DFT results

Y4Sc3 (100) surface (I4/mmm), film 8.5 angstroms in thickness / r²SCAN / DOS near E_F (about ±0.2 eV) 1.578 states/eV per atom
In3Se4 (R-3m), two-dimensional structure, 2-layer stack / HISS / DOS near E_F (about ±0.2 eV) 0.134 states/eV per atom
CaPdIn2 (001) surface (Cmcm), film 11.6 angstroms in thickness / r2SCAN+SOC / DOS near E_F (about ±0.2 eV) 0.514 states/eV per atom
CaPdPtGe2 (P4/nmm) / HSE / DOS near E_F (about ±0.2 eV) 0.344 states/eV per atom